Calculated properties

Si(001)–SiO$_{2}$ interface model 3, Si atom (bonded to 1 N at 1.71 Å and 3 Si at 2.30 to 2.39 Å; bonded to the added N; 0.8 Å into the Si from the interface) at a Si dangling bond (backed by three Si, a centre of the Pb family) with added NH2 (charge 0; 0.1 Å into the amorphous SiO2 from the interface) in a stack; r2SCAN ΔSCF on HSE06 geometries (remark: atoms' shifts narrowly missed their lab check; one small model of the interface; the frozen core made Si's shifts 12% too large in test molecules); Si 2p core-level shift (CLS) referenced to the same atom in the defect-free cell: 0.26 eV
4H-SiC(11-20)/SiO$_{2}$ interface structure, Si atom (bonded to 3 O at 1.62 to 1.64 Å and 1 Si at 2.52 Å; 1.4 Å from the defect's centre; 3.1 Å into the amorphous SiO2 from the interface) at an O vacancy (charge 0; 2.2 Å into the amorphous SiO2 from the interface) in a stack; HSE06 ΔSCF (remark: atoms' shifts narrowly missed their lab check; one small model of the interface; the frozen core made Si's shifts 12% too large in test molecules); Si 2p core-level shift (CLS) referenced to the same atom in the defect-free cell: -0.62 eV